According to r2SCAN+rVV10, C8H4O8Pb2 (P-1) has an elastic modulus c24 of 8.9 GPa, an elastic modulus c25 of 2.7 GPa, an elastic modulus c26 of -2.3 GPa, an elastic modulus c34 of -1.1 GPa, an elastic modulus c35 of 9.0 GPa and an elastic modulus c36 of 2.5 GPa. According to r2SCAN+rVV10, Bi2Rh2Ba (P21/m) has an elastic modulus c11 of 126 GPa, an elastic modulus c12 of 60.0 GPa, an elastic modulus c13 of 69.7 GPa, an elastic modulus c22 of 132 GPa, an elastic modulus c23 of 72.8 GPa and an elastic modulus c33 of 115 GPa. At the r2SCAN meta-GGA level, PrCd (Pm-3m) shows an elastic modulus c11 of 64.9 GPa, an elastic modulus c12 of 43.9 GPa and an elastic modulus c44 of 31.0 GPa. According to r2SCAN meta-GGA, Sr2RuGa2 (C2/m) has an elastic modulus c46 of -0.2 GPa.